ionizing collision of an electron with a free MoOCl(NH2) molecule producing MoO(NH2) + Cl⁺ + 2e by r2SCAN-D4//ωB97X-D3(BJ) (remark: not checked against measurements; a ground state's spin is unsure) → 0 K thermochemical limit for the reaction 17.48 eV
gas-phase ion-pair formation e⁻ + GeH3(SiMe3) → GeH2(SiMe3)⁺ + H⁻ + e⁻ by ωB97M-V//ωB97X-D3(BJ) (remark: not checked against measurements) → 0 K thermochemical limit for the reaction 9.49 eV
gas-phase ion-pair formation e⁻ + SbHMe2 → SbHMe⁺ + CH3⁻ + e⁻ by PBE0-D3(BJ)//ωB97X-D3(BJ) (remark: not checked against measurements) → 0 K thermochemical limit for the reaction 10.54 eV
gas-phase dissociative ionization e⁻ + BH(NEtMe) → B(NEtMe)⁺ + H + 2 e⁻ by PBE0-D3(BJ)//ωB97X-D3(BJ) (remark: not checked against measurements) → 0 K thermochemical limit for the reaction 10.85 eV
ionizing collision of an electron with a free GeH2Br molecule producing GeHBr + H⁺ + 2e by ωB97M-V//ωB97X-D3(BJ) (remark: not checked against measurements) → 0 K thermochemical limit for the reaction 15.31 eV
the gas-phase dissociative ionization e⁻ + SiF2(OH) → SiF2⁺ + OH + 2 e⁻ by CCSD(T)//ωB97X-D3(BJ) (remark: not checked against measurements) → 0 K thermochemical limit for the reaction 14.17 eV
gas-phase negative ion formation via e⁻ + CF3Br → CF3⁻ + Br by ωB97M-V//ωB97X-D3(BJ) (remark: not checked against measurements) → 0 K thermochemical limit for the reaction 1.15 eV
the gas-phase dissociative electron attachment e⁻ + AlCl3(PMe3) → AlCl3⁻ + PMe3 by r2SCAN-D4//ωB97X-D3(BJ) (remark: not checked against measurements) → 0 K thermochemical limit for the reaction 0.16 eV
reaction PbOF2(g) + e⁻ → PbF2(g) + O⁻(g) by r2SCAN-D4//ωB97X-D3(BJ) (remark: not checked against measurements) → 0 K thermochemical limit for the reaction -0.78 eV
the gas-phase dissociative ionization e⁻ + SbH2(OEt) → SbH2⁺ + OEt + 2 e⁻ by r2SCAN-D4//ωB97X-D3(BJ) (remark: not checked against measurements; a structure keeps a stray imaginary mode) → 0 K thermochemical limit for the reaction 11.37 eV
the gas-phase dissociative ionization e⁻ + FeCp(SiH3)(CO) → FeCp(SiH3)⁺ (rearranged) + CO + 2 e⁻ by ωB97M-V//ωB97X-D3(BJ) (remark: not checked against measurements) → 0 K thermochemical limit for the reaction 7.99 eV
gas-phase dissociative electron attachment e⁻ + Ge(hmds) → Ge + hmds⁻, hmds: bis(trimethylsilyl)amido by r2SCAN-D4//ωB97X-D3(BJ) (remark: not checked against measurements; an atom's spin-orbit lowering may be too small) → 0 K thermochemical limit for the reaction 1.22 eV
gas-phase dissociative ionization e⁻ + InCpCl2 → InCpCl⁺ (rearranged) + Cl + 2 e⁻ by PBE0-D3(BJ)//ωB97X-D3(BJ) (remark: not checked against measurements) → 0 K thermochemical limit for the reaction 10.42 eV
ionizing collision of an electron with a free CF2BrCF2Br molecule producing CF2BrCFBr + F⁺ + 2e, parent molecule: 1,2-dibromotetrafluoroethane by PBE0-D3(BJ)//ωB97X-D3(BJ) → 0 K thermochemical limit for the reaction 22.13 eV
ionizing electron–SiF(OSiH3) collision in the gas phase that yields the SiF cation, a neutral SiH3O fragment and 2 free electrons by B2GP-PLYP-D3(BJ)//ωB97X-D3(BJ) (remark: not checked against measurements) → 0 K thermochemical limit for the reaction 13.05 eV
dissociative electron ionisation of an isolated AlH(SH) molecule into Al(SH)⁺, atomic hydrogen and 2 outgoing electrons by PBE0-D3(BJ)//ωB97X-D3(BJ) (remark: not checked against measurements) → 0 K thermochemical limit for the reaction 10.27 eV
gas-phase ion-pair formation e⁻ + Ir(C5Me5)(C2H4) → Ir(C5Me5)⁻ + C2H4⁺ + e⁻ by r2SCAN-D4//ωB97X-D3(BJ) (remark: not checked against measurements) → 0 K thermochemical limit for the reaction 12.25 eV
gas-phase negative ion formation via e⁻ + CrBr3 → CrBr2⁻ + Br by CCSD(T)//ωB97X-D3(BJ) (remark: not checked against measurements; some of this molecule's thresholds have a large triples correction) → 0 K thermochemical limit for the reaction -0.44 eV
the gas-phase ion-pair formation e⁻ + ZnCl(NC4H8) → ZnCl⁻ + NC4H8⁺ (rearranged) + e⁻, ligand: pyrrolidino by r2SCAN-D4//ωB97X-D3(BJ) (remark: not checked against measurements) → 0 K thermochemical limit for the reaction 5.92 eV
the gas-phase dissociative electron attachment e⁻ + SbEtCl2 → SbCl2⁻ + C2H5 by r2SCAN-D4//ωB97X-D3(BJ) (remark: not checked against measurements; a ground state's spin is unsure) → 0 K thermochemical limit for the reaction 0.43 eV
gas-phase dissociative ionization e⁻ + InF3(PMe3) → InF3 + PMe3⁺ + 2 e⁻ by ωB97M-V//ωB97X-D3(BJ) (remark: not checked against measurements) → 0 K thermochemical limit for the reaction 9.40 eV
reaction BeF2(g) + e⁻ → BeF(g) + F⁻(g) by ωB97M-V//ωB97X-D3(BJ) (remark: not checked against measurements) → 0 K thermochemical limit for the reaction 3.86 eV
dissociative electron attachment to gas-phase Co(SiCl3) giving SiCl3⁻ and Co by PBE0-D3(BJ)//ωB97X-D3(BJ) (remark: not checked against measurements) → 0 K thermochemical limit for the reaction -0.20 eV
gas-phase dissociative electron attachment e⁻ + AlMe2Ph → AlMePh⁻ + CH3 by B2GP-PLYP-D3(BJ)//ωB97X-D3(BJ) (remark: not checked against measurements) → 0 K thermochemical limit for the reaction 2.45 eV